Calculated properties

With PBEsol, we obtain for monoclinic ordered Hg<sub>0.25</sub>Zn<sub>0.75</sub>S<sub>0.5</sub>Se<sub>0.5</sub> (No. 8) (+0.75% uniaxial strain along [100]) a volume of 22.2 A^3/atom.